First-principles data

At the r2SCAN+rVV10 level, trigonal Hf2(CN2)N2 (P-3m1) shows a volume of 12.2 Å³/atom. According to r2SCAN+rVV10, PbCuAsO4 (P-1) has a formation energy of -1.26 eV/atom. According to r2SCAN, monoclinic Ba5CaTa36O96 (C2) has a formation energy of -3.16 eV/atom. At the r2SCAN level, the orthorhombic HfCoNi (121) surface (Imma) shows an adsorption energy of C by r2SCAN of 0.663 eV, an adsorption energy of CH3 by r2SCAN of -0.29 eV and an adsorption energy of C less that of CH3 by r2SCAN of 0.95 eV. According to r2SCAN, the (20-1) surface of PtIn (C2/m) has a surface energy of 1.24 J/m2. At the r2SCAN level, the monoclinic Zn16GeSi16Sb31 (201) surface (C2) shows a surface energy of 0.70 J/m2. At the r2SCAN level, the monoclinic Nb10C7 (131) surface (C2/m) shows a surface energy of 2.43 J/m2. According to r2SCAN+U, the orthorhombic Ti2VO4 (011) surface (Fdd2) has a surface energy of 1.54 J/m2. According to r2SCAN, CaAu2Ga (Pnma) has a formation energy of -0.68 eV/atom. At the r2SCAN level, orthorhombic V20BeSi4C7 (Cmm2) shows a bulk modulus of 248 GPa. According to r2SCAN, against HSE06's band edges, vanadium on the Bi site in monoclinic bismuth tetratitanate (C2/m) has a defect's donor level, below the conduction-band bottom of 1.39 eV, a defect's acceptor level, above the valence-band top of 2.69 eV and a defect's deepest level, from the nearer band edge of 1.46 eV. At the r2SCAN level, the tetragonal RuZn4 (231) surface (I4/m) shows a work function of 4.36 eV. At the r2SCAN, for its lowest face level, cubic niobium(II) oxide (Pm-3m) shows a surface energy of 1.67 J/m² and a work function of 3.13 eV. According to r2SCAN, Na3CrF6 (P21/c) (remark: the magnetic order is undecided) has a net magnetic moment of 0.30 μB/atom. At the HSE06 level, cubic Sm2MgS4 (Fd-3m) (remark: 4f levels left out) shows a calculated band gap of 2.48 eV. According to r2SCAN, hexagonal Ag5Al (P-62m) has a density of 9.31 g/cm³, an energy above competing phases of 24 meV/atom, a cohesive energy of 3.02 eV/atom and a states at Fermi level of 0.23 per eV per atom. According to RPBE, the tetragonal Nb5Sb4 (110) surface (I4/m) has an adsorption energy of H by RPBE of 0.18 eV. At the r2SCAN level, orthorhombic La3Co4Si4 (Immm) shows a formation energy of -0.54 eV/atom. At the r2SCAN level, the tetragonal HfTiCu (110) surface (P4/nmm) shows a work function of 3.97 eV. According to r2SCAN+rVV10, without spin-orbit coupling, over all directions, wurtz-stannite Cu2CdSiS4 has a mean electron effective mass of 0.24 m_e. At the r2SCAN+rVV10 level, monoclinic dipotassium tetraiodozincate (P21/m) shows a density of 3.87 g/cm³, an energy above competing phases of -10 meV/atom and a cohesive energy of 2.60 eV/atom. At the r2SCAN+D4 level, LuAP (lutetium orthoaluminate) shows a volume of 9.8 Å³/atom. According to r2SCAN+rVV10, the (111) surface of Th2ZnGa3 (Fmmm) has a surface energy of 1.50 J/m2. At the r2SCAN level, TiNb (Cmmm) shows a largest atomic moment of 0.81 μB, a magnetisation of 0.37 T, a size of the spin polarisation at Fermi level of 19 % and a lead of parallel spins over the best other order of 7 meV per magnetic atom.